Simulation summary

We ran DFT (PBEsol) on BiSb5WO12 in P1 and found that its average volume per atom is 15.2 Å3/atom.

We ran vdW-DF2 on Zr2PtH2 in I4/mmm and found that its density of states N(E) averaged over approximately EF ± 0.2 eV is 0.776 states/eV per atom, its G_VRH is 28.77 GPa, its Young's modulus (Voigt–Reuss–Hill average) is 80.32 GPa, its elastic constant C11 is 155.4 GPa, its elastic constant C12 is 104.5 GPa and its elastic constant C13 is 116.9 GPa.